According to DFT-r2SCAN, IrPt2Al4 intermetallic (No. 12) has an electronic density of states near the Fermi level (within about 0.4 eV) of 0.136 states/eV per atom.
According to MS1, Nb8TaAl3Mo4 intermetallic (No. 221) has an electronic density of states near the Fermi level (within about 0.4 eV) of 0.697 states/eV per atom.
According to BEEF-vdW, Si substituting for Al (next to 8 Al and 4 Zr) in ZrTi2Al5 intermetallic (No. 139) (1 of 25 replaced) has an electronic density of states near the Fermi level (within about 0.4 eV) of 0.534 states/eV per atom.
According to DFT-HSE06, Nb substituting for Al (site 3 of 5) in TiAl3 (I4/mmm) (8.33% Nb) has an electronic density of states near the Fermi level (within about 0.4 eV) of 0.289 states/eV per atom.